Calculated properties

AgPbBr3 (Pm) by LDA (remark: doubtful) → hole mass (harmonic mean over directions) 1.027 m_e
In5Al2As5P2 (#160) by PBEsol (remark: doubtful: the gap is so narrow that the bands may be inverted) → hole mass (harmonic mean over directions) 0.067 m_e
In2GaAlP3Sb (#8) by SG4 (remark: doubtful: the gap is so narrow that the bands may be inverted) → hole mass (harmonic mean over directions) 0.119 m_e
potassium azide (#166) by r2SCAN → hole mass (harmonic mean over directions) 2.337 m_e
Zn3CdAt8 (P-3m1) by rVV10 → hole mass (harmonic mean over directions) 0.493 m_e, shear modulus (Hill average) 6.79 GPa, Young's modulus (Hill average) 18.45 GPa, elastic constant C11 42.64 GPa, elastic constant C12 22.03 GPa, elastic constant C13 11.64 GPa
pseudocubic Si3P4 (P-43m) by LDA (remark: doubtful: the gap is so narrow that the bands may be inverted) → hole mass (harmonic mean over directions) 0.292 m_e
Rb2SeCl4I2 (#87) by r2SCAN+D4 → hole mass (harmonic mean over directions) 1.662 m_e
CdZn2S2Te (#156) by mBJ → hole mass (harmonic mean over directions) 0.391 m_e
Na2YBiSe4 (#10) by r2SCAN+SOC → hole mass (harmonic mean over directions) 0.466 m_e
W4S6TeSe (#8) by r2SCAN+D3(BJ) → hole mass (harmonic mean over directions) 0.777 m_e, highest zone-centre vibration of the computed cell 423.5 cm⁻¹, energy of mixing from W2S3Se and W2S3Te in the Pm structure 0.958 meV/atom
CsAsS2 (#166) by r2SCAN → hole mass (harmonic mean over directions) 0.629 m_e
Sr2ThLi2Te5 (#12) by PBEsol → hole mass (harmonic mean over directions) 0.442 m_e, shear modulus (Hill average) 16.40 GPa, Young's modulus (Hill average) 42.55 GPa, Poisson's ratio (Hill average) 0.297, longitudinal speed of sound in a polycrystal 3.179 km/s
CsAuZnTe2 (#67) by PBEsol → hole mass (harmonic mean over directions) 0.489 m_e, shear modulus (Hill average) 4.93 GPa, Young's modulus (Hill average) 13.60 GPa, Poisson's ratio (Hill average) 0.381, longitudinal speed of sound in a polycrystal 1.988 km/s
ScIn4N5 (#119) by SCAN → hole mass (harmonic mean over directions) 0.596 m_e
In3Ga5N8 (#156) by LDA → hole mass (harmonic mean over directions) 0.322 m_e
Ca2In4S7O (R3m) by HSE06 → hole mass (harmonic mean over directions) 0.833 m_e
BaLa2Se4 (#227) by PBEsol → hole mass (harmonic mean over directions) 0.857 m_e, shear modulus (Hill average) 5.39 GPa, Young's modulus (Hill average) 15.51 GPa, elastic constant C11 44.06 GPa, elastic constant C12 41.72 GPa
K2Li4PSb (#25) by optPBE-vdW (remark: doubtful) → hole mass (harmonic mean over directions) 0.400 m_e
Rb2AsCl5 (#107) by r2SCAN+D4 (remark: doubtful) → hole mass (harmonic mean over directions) 2.159 m_e
InGa4BP6 (#156) by TASK → hole mass (harmonic mean over directions) 0.318 m_e
Na2ZnSiS4 (#82) by r2SCAN+D3(BJ)-ATM (remark: doubtful) → hole mass (harmonic mean over directions) 1.774 m_e
GeSi4C4Sn (I-4) by PBEsol (remark: doubtful) → hole mass (harmonic mean over directions) 0.678 m_e
strontium metaplumbate (#140) by r2SCAN → hole mass (harmonic mean over directions) 0.594 m_e, highest zone-centre vibration of the computed cell 647.6 cm⁻¹
BaLu2S4 (Fd-3m) by r2SCAN → hole mass (harmonic mean over directions) 0.908 m_e
Ga3Al2P3As2 (Imm2) by N12 → hole mass (harmonic mean over directions) 0.254 m_e
CsLuSeTe (#160) by LDA → hole mass (harmonic mean over directions) 0.322 m_e
HfZrSnS6 (#146) by r2SCAN+D3(BJ) → hole mass (harmonic mean over directions) 0.864 m_e
Mg3Te2S (#8) by rVV10 (remark: doubtful) → hole mass (harmonic mean over directions) 0.476 m_e
Sr2Zr3O8 (C2/m) by EV93 → hole mass (harmonic mean over directions) 2.428 m_e
Ga2Al3P2Sb3 (#160) by SOGGA → hole mass (harmonic mean over directions) 0.158 m_e
RbSrH2F (#123) by WC → hole mass (harmonic mean over directions) 0.727 m_e, shear modulus (Hill average) 16.85 GPa, Young's modulus (Hill average) 42.10 GPa, elastic constant C11 52.15 GPa, elastic constant C12 4.39 GPa
AgCuGa2S2Te2 (#5) by PBEsol → hole mass (harmonic mean over directions) 0.130 m_e, shear modulus (Hill average) 23.09 GPa, Young's modulus (Hill average) 61.67 GPa, Poisson's ratio (Hill average) 0.335, longitudinal speed of sound in a polycrystal 4.100 km/s